formula  symmetry  system  theory  remark  density of states within about 0.2 eV of the Fermi level [states/eV per atom]
BaAg2Al (10-10) surface  P63/mmc  thickness t = 7.9 Å  DFT-HSE06  doubtful  0.618